DFT results

[r2SCAN meta-GGA] ZrTaN in P4/nmm: shear modulus G = 108 GPa, Young's modulus = 279 GPa